- Tm on 3C-SiC(001): r2SCAN with HSE06 band edges (remark: this method failed its lab check; 4f levels left out) Schottky barrier to the conduction band 0.42 eV, Schottky barrier to the valence band 1.80 eV
- AlN(11−20)–Sr(111) interface: r2SCAN+rVV10 with HSE06 band edges Schottky barrier to the conduction band 2.53 eV
- a-SiO2/largely crystalline HfO2 with a layer of (Al,Bi)O_x, Al:Bi = 50:50: r2SCAN meta-GGA (remark: a learned potential made the glass) threshold voltage shift ΔV_th -0.333 V, added stack thickness Δt 2.543 Å, relative energy per cation (crystalline oxide = 0) -0.092 eV
- Cmcm TiSi2(010)/I4mm Pb2ZrTiO6(110) [perovskite (100)] stack: r2SCAN+rVV10 (remark: this method failed a lab check: work of separation) work of interfacial separation 1.79 J m⁻²
- P41212 SiO2(101) on I-42d AgAlS2(110): r2SCAN+rVV10 with HSE06 band edges valence band lineup (SiO2 measured from AgAlS2) -3.11 eV, conduction band lineup (SiO2 measured from AgAlS2) 1.25 eV
- Li2O(110)–Cd(0001) interface: r2SCAN+rVV10 with HSE06 band edges Schottky barrier to the conduction band 3.09 eV
- Pn-3m SiC2N4(111) on P3121 GaPO4(0001): r2SCAN+rVV10 minimum interfacial distance 1.65 Å
- I4/mmm Sr4P2O(101)/R-3m Ca2PI(0001) stack: r2SCAN+rVV10 work of interfacial separation 0.24 J m⁻², minimum interfacial distance 3.45 Å, interfacial dipole shift -0.56 eV
- Pnnm RuP2(101)/F-43m CdS(100) heterojunction: r2SCAN+rVV10 with HSE06 band edges valence band lineup (RuP2 measured from CdS) 1.10 eV, conduction band lineup (RuP2 measured from CdS) 0.03 eV
- Pn-3m Cu2O(111)/Pnma SrZnO2(001) heterojunction: r2SCAN+rVV10 with HSE06 band edges valence band lineup (Cu2O measured from SrZnO2) 1.81 eV, conduction band lineup (Cu2O measured from SrZnO2) -0.09 eV
- Ni3Cu in contact with a-ZrO2: r2SCAN meta-GGA (remark: a learned potential made the glass) metal work function after separation from the dielectric 4.335 eV, W_sep (unrelaxed) 1.746 J m⁻²
- P63/mmc TiSe(10-10) on P63/mcm Hf5Si3(0001): r2SCAN+rVV10 work of interfacial separation 2.44 J m⁻², minimum interfacial distance 2.55 Å, contact potential difference (CPD) 0.80 eV
- Fm-3m Au(100) on I-4 ZnAl2Te4(100): r2SCAN+rVV10 minimum interfacial distance 2.39 Å, interfacial dipole shift -0.04 eV
- Y5Sn3/Ge(111) Schottky contact: r2SCAN with HSE06 band edges (remark: this method failed its lab check) Schottky barrier to the conduction band 0.42 eV, Schottky barrier to the valence band 0.23 eV
- Er3Si5/Si(111) Schottky contact, with interfacial Te: r2SCAN with HSE06 band edges (remark: this method failed its lab check; 4f levels left out) Schottky barrier to the conduction band 0.13 eV, Schottky barrier to the valence band 0.99 eV
- NiBi2 on Ge(001): r2SCAN meta-GGA areal energy density of the interface 0.51 J m⁻²
- InGaSb (In content 37.5%)/AlGaSb (Al content 6.25%) (substrate: Al0.0625Ga0.9375Sb(001)): HSE06 + spin-orbit coupling conduction band lineup (Al0.0625Ga0.9375Sb measured from In0.375Ga0.625Sb) 0.148 eV, valence band lineup (In0.375Ga0.625Sb measured from Al0.0625Ga0.9375Sb) 0.158 eV, calculated E_g(In0.375Ga0.625Sb) 0.331 eV, calculated E_g(Al0.0625Ga0.9375Sb) 0.637 eV
- F-43m ZnSe(100) on I-42d MgGeP2(001): r2SCAN+rVV10 with dielectric-dependent hybrid r2SCAN band edges (remark: not checked against measurements) valence band lineup (ZnSe measured from MgGeP2) -0.02 eV, conduction band lineup (ZnSe measured from MgGeP2) 0.46 eV
- PtTe on Si(110): r2SCAN meta-GGA areal energy density of the interface 0.06 J m⁻²
- P4/mmm CoPt(101) deposited on Fm-3m BaSe(100): r2SCAN+rVV10 with HSE06 band edges (remark: this method failed a lab check: a barrier's change between two metals on one substrate) Schottky barrier to the conduction band 0.60 eV, Schottky barrier to the valence band 2.06 eV
- Pbca HfO2(010)/F-43m AlP(110) stack: r2SCAN+rVV10 work of interfacial separation 2.02 J m⁻², minimum interfacial distance 1.79 Å, interfacial dipole shift -0.84 eV
- P213 RuSi(100)/P42/mmc PtS(001) heterojunction: r2SCAN+rVV10 with HSE06 band edges valence band lineup (RuSi measured from PtS) 0.47 eV, conduction band lineup (RuSi measured from PtS) -0.40 eV
- Ni3Ga on amorphous ZrO2: r2SCAN with HSE06 band edges (remark: a learned potential made the glass; doubtful) Schottky barrier to the valence band 3.631 eV
- F-43m LiAlSi(110)/I-42d CuGaS2(110) stack: r2SCAN+rVV10 work of interfacial separation 1.08 J m⁻², minimum interfacial distance 2.26 Å, interfacial dipole shift -0.97 eV